Calculated properties

With HSE06 hybrid DFT, we obtain for cubic Bi$_{2}$MnS$_{4}$ in Fd-3m a calculated least direct gap of 2.63 eV and a calculated band gap with spin-orbit coupling of 1.84 eV.

With HSE06 hybrid DFT, we obtain for monoclinic Sr$_{4}$AlNbO$_{8}$ in P2$_{1}$/c a calculated least direct gap of 4.61 eV and a calculated band gap with spin-orbit coupling of 4.61 eV.